Calculated properties

With r2SCAN, we obtain for Al4P3As [P-4m2] (+1% biaxial strain in the (001) plane) a lowest zone-center optical phonon frequency (negative if imaginary) of 104.6 cm-1. Calculations on Sn$_2$ZnMo$_3$V$_6$ [Immm, orthorhombic] with MACE-MPA-0 (machine-learned potential) yield a lowest zone-center optical phonon frequency (negative if imaginary) of 70.50 cm-1. Calculations on L12 Co$_3$Ti [Pm-3m, cubic] (-1.5% biaxial strain in the (001) plane) with r2SCAN (remark: doubtful) yield a lowest zone-center optical phonon frequency (negative if imaginary) of 187.0 cm-1. Calculations on AlNaCs$_2$Cl$_6$ [Fm-3m, cubic] with PBEsol yield a lowest zone-center optical phonon frequency (negative if imaginary) of 52.19 cm-1, a direction-averaged lattice contribution to the thermal conductivity at 300 K of 0.660 W/mK and an average κ$_L$ at 300 K (isotopically pure) of 0.662 W/mK. Calculations on Cu$_4$NiZr [F-43m, cubic] with PBEsol yield a lowest zone-center optical phonon frequency (negative if imaginary) of 97.01 cm-1, an electron-phonon coupling constant λ of 0.165 and an electron mean free path (EMFP) at 300 K of 11.38 nm. Calculations on Al$_3$InP$_3$As [Pmm2, orthorhombic] (+0.75% biaxial strain in the (001) plane) with PBEsol yield a lowest zone-center optical phonon frequency (negative if imaginary) of 70.76 cm-1, a mean clamped-ion dielectric constant of 9.237 and a static refractive index n(0) averaged over directions of 3.039. Calculations on K$_4$HClBr$_2$ [P2/m, monoclinic] with r2SCAN yield a lowest zone-center optical phonon frequency (negative if imaginary) of 46.94 cm-1, a mean clamped-ion dielectric constant of 2.430 and a static refractive index n(0) averaged over directions of 1.559. Calculations on Bi$_2$PtNi [P-3m1, trigonal] with r2SCAN yield a lowest zone-center optical phonon frequency (negative if imaginary) of 89.80 cm-1.